Within r2SCAN+U+rVV10, CrIn2TlCl6 (P2_1/c) is found to have an enthalpy of formation of -1.2 eV per atom.
Within r2SCAN+U+rVV10, Mn2K3Br2Cl5 (I4/mmm) is found to have an enthalpy of formation of -1.9 eV per atom.
Cu2GdNdO2S2 (P4mm) was studied in r²SCAN, where its enthalpy of formation equals -2.2 eV per atom.
Hf9W4S (P63/mmc) was studied in r²SCAN, where its enthalpy of formation equals -0.3 eV per atom.
MnCr2C2 (Cmcm) was studied in r²SCAN, where its enthalpy of formation equals 0.0 eV per atom.
Ti2CeLaO6 (Pmn2_1) was studied in r2SCAN+U, where its enthalpy of formation equals -3.6 eV per atom.
Within r²SCAN, SnTi5 (Cmmm) is found to have an enthalpy of formation of -0.2 eV per atom.
SnCa5Br12 (C2/m) was studied in r2SCAN+rVV10, where its enthalpy of formation equals -2.0 eV per atom.
Within r²SCAN, Sn3InPd4Sr2 (P-4m2) is found to have an enthalpy of formation of -0.7 eV per atom.
Within r²SCAN, Sc3Hf5 (Pmm2) is found to have an enthalpy of formation of 0.0 eV per atom.
Pd2Ni2GeSi (P4mm) was studied in r²SCAN, where its enthalpy of formation equals -0.5 eV per atom.
Within r²SCAN, Al2Ag7Mg2 (Imm2) is found to have an enthalpy of formation of -0.1 eV per atom.
RaGeN2 (Cmce) was studied in r²SCAN, where its enthalpy of formation equals -0.6 eV per atom.
Zn2YbSb2 (P-3m1) was studied in r2SCAN+rVV10, where its enthalpy of formation equals -0.5 eV per atom.
Within r²SCAN, GaZn2Au4 (Cmcm) is found to have an enthalpy of formation of -0.1 eV per atom.
WCa2N3 (P-1) was studied in r²SCAN, where its enthalpy of formation equals -1.1 eV per atom.
Within r²SCAN, Ga4Cu9Sr (I4/mcm) is found to have an enthalpy of formation of -0.2 eV per atom.
Os2YK3O9 (P-3m1) was studied in r²SCAN, where its enthalpy of formation equals -1.9 eV per atom.
Within r²SCAN, PdNiY2 (Pmn2_1) is found to have an enthalpy of formation of -0.6 eV per atom.
Within r2SCAN+rVV10, Pb6WO12B2 (Cmcm) is found to have an enthalpy of formation of -1.9 eV per atom.
C2H6MnO6 (P2_1/c) was studied in r2SCAN+U+rVV10, where its enthalpy of formation equals -1.2 eV per atom.
In2Zn4Y3 (C2/m) was studied in r²SCAN, where its enthalpy of formation equals -0.5 eV per atom.
Within r2SCAN+rVV10, BiAgK2 (Cmcm) is found to have an enthalpy of formation of -0.4 eV per atom.
Within r²SCAN, Ga2Ir3W (P4/mmm) is found to have an enthalpy of formation of -0.4 eV per atom.
C14H10BrNS (P-1) was studied in r2SCAN+rVV10, where its enthalpy of formation equals 0.0 eV per atom.
Within r²SCAN, Pt4Pd (Immm) is found to have an enthalpy of formation of 0.0 eV per atom.
HgMgLi2I6 (R3) was studied in r2SCAN+rVV10, where its enthalpy of formation equals -1.0 eV per atom.
Within r²SCAN, ZnNiSc (Cmcm) is found to have an enthalpy of formation of -0.5 eV per atom.
Ag2TiGeO5 (Cmc21) was studied in r²SCAN, where its enthalpy of formation equals -1.7 eV per atom.
Bi2MnSbO8 (Cmmm) was studied in r2SCAN+U, where its enthalpy of formation equals -1.4 eV per atom.
Within r2SCAN+rVV10, NaTl3Se2 (C2/m) is found to have an enthalpy of formation of -0.6 eV per atom.
YNi (Cmcm) was studied in r²SCAN, where its enthalpy of formation equals -0.4 eV per atom.